DFT (PBE) run on wurtzite InN [P63mc] finished: unit-cell edge length a = 3.584 Å, unit cell dimension c = 5.795 Å, crystallographic density Dx = 6.638 g/cm³, mean distance to the closest neighbouring atom = 2.185 Å, minimum pair distance r_min around In sites = 2.185 Å; vs experimental value: a = 3.545, c = 5.703 Å (wurtzite, 298 K), density 6.89 g/cm³ (hexagonal)
DFT-LDA run on indium antimonide [#129] (remark: doubtful) finished: average DOS within approximately ±0.2 eV of the Fermi level = 0.221 states/eV per atom, Fermi velocity averaged over the Fermi surface = 6.492 10⁵ m/s